Crystal	Space group	Case	Theory	Remark	Result
Hf2Zr3Ti2N7	C2/m	-2% uniaxial strain along [001]	GGA-PBEsol	-	longest distance from Zr to its first shell of neighbours 2.264 Å; mean transverse strain 0.485 %
RuCo3Si8	R-3m	+2.4% biaxial strain in the (0001) plane	GFN1-xTB (tight binding)	-	energy relative to the unstrained cell 10.36 meV/atom; mean in-plane stress, positive in tension 4.351 GPa
Zr3TaC4	Pm-3m	-	optB88-vdW	-	density of states within about 0.2 eV of the Fermi level 0.205 states/eV per atom
ordered W0.75Mo0.25O3	I4mm	-	PW91	doubtful: the gap is so narrow that the bands may be inverted	mean electron effective mass 0.22 electron masses
Si3GeAs4SeO	P1	-	mBJ	-	mean electron effective mass 0.49 electron masses
FeCo3	Pmm2	-1% biaxial strain in the (010) plane	SevenNet-l3i5 (machine-learned potential)	-	energy relative to the unstrained cell 1.715 meV/atom; mean in-plane stress, positive in tension -2.470 GPa
TaWS2Se2	P3m1	+3% biaxial strain in the (0001) plane, other dimensions held	PBE+D3(BJ)	-	mean distance to the nearest neighbour 2.503 Å; shortest distance from S to its first shell of neighbours 2.450 Å; longest distance from S to its first shell of neighbours 2.473 Å
GaAlNP	Pmm2	-	DFT-LDA	doubtful	density of states within about 0.2 eV of the Fermi level 0.046 states/eV per atom
ordered GeS0.5Se0.5	R-3m	-	DFT-LDA	-	formation energy -0.3 eV per atom
EuAl2GeSn	Pnma	-	PBE+U	-	largest spin moment on one atom 6.750 μB
Al2NCl	P3m1	on the lattice of Ga2NCl	rVV10	-	mean distance to the nearest neighbour 2.232 Å; mean distance from the Al site to its 3 nearest neighbours 2.232 Å
Cd4SSe3	P4/mmm	-	DFT-LDA	-	volume 21 Å³ per atom